{"formula": "Ga10Ir2La5SrBa2", "sg": "R-3m, no. 166", "xc": "r2SCAN+rVV10", "E_form [eV per atom]": -0.7}
{"formula": "Al8IrNi8Si2", "sg": "R-3m, no. 166", "xc": "DFT-PBEsol", "E_form [eV per atom]": -0.7}
{"formula": "MgHf4Nb6Sn4C8", "sg": "R-3m", "xc": "DFT (r2SCAN)", "E_form [eV per atom]": -0.6}
{"formula": "ordered inverse spinel magnesium orthostannate", "sg": "P4_122, no. 91", "xc": "hybrid DFT (HSE06)", "E_form [eV per atom]": -2.3}